HSE06 on r²SCAN geometries predicts that an O atom (bonded to 3 Ga; 3.78 Å from the defect) at an O vacancy holding two H (charge 0; as two H on metals; the missing O was bonded to 3 Ga and 1 Zn; nearest metals Ga at 1.7 Å, Ga at 2.0 Å, Ga at 2.4 Å, Zn at 2.7 Å and Ga at 3.5 Å) in amorphous In-Ga-Zn oxide (In:Ga:Zn = 1:4:1) (remark: such values missed their lab check; a learned potential made the glass) has a ¹⁷O C_Q of 6.16 MHz.